- K2NaSrCaY3Mn4O16 (P-1): r2SCAN volume per atom 12.2 Å^3/atom
- LiAlTa2Nb2O12 (Cmm2): r2SCAN volume per atom 11.0 Å^3/atom
- Al₃NbZrSc (R3m, rhombohedral): r2SCAN volume per atom 18.9 Å^3/atom
- BeTe (P6₃mc, hexagonal): r2SCAN+rVV10 volume per atom 22.5 Å^3/atom
- BeZn₂CdS₄ (Pmn2₁, orthorhombic): r2SCAN volume per atom 19.4 Å^3/atom
- Zr8CTe6 (C2/m), no spin: r2SCAN volume per atom 25.9 Å^3/atom
- GdAg16In14GaSe16S16 (P1): r2SCAN+rVV10 volume per atom 25.7 Å^3/atom
- WLiKO₄ (Cc, monoclinic): r2SCAN volume per atom 16.8 Å^3/atom
- Cu₃IrH (Imma, orthorhombic): r2SCAN volume per atom 10.4 Å^3/atom
- Al₂₅Cu₅TeS₃₉ (P1, triclinic): r2SCAN+rVV10 volume per atom 20.4 Å^3/atom
- CuSc6Hf2N9 (R-3m): r2SCAN volume per atom 11.9 Å^3/atom
- Fe3Sn2Ge (P6/mmm): PBEsol volume per atom 15.8 Å^3/atom
- WBiSbO₆ (C2, monoclinic): r2SCAN volume per atom 14.1 Å^3/atom
- ZnNa₂F₄ (Fd3̄m, cubic): r2SCAN volume per atom 13.0 Å^3/atom
- Pa₂GeSe (I4₁/amd, tetragonal): r2SCAN+rVV10 volume per atom 24.1 Å^3/atom
- Ta15VW16O87Se (R3m): r2SCAN+rVV10 volume per atom 15.4 Å^3/atom